Q: What does PBEsol give for Ge diffusion along the [1-210] symmetric tilt boundary with a (10-11) boundary plane in hcp Ru (remark: the same calculation in r2SCAN missed its lab check)?
A: The migration barrier of the pair of substitutional Ge and a vacancy on Ru sites (along [1-210]) is 2.08 eV and the migration barrier of the pair of substitutional Ge and a vacancy on Ru sites (along [10-1-2]) is 2.77 eV.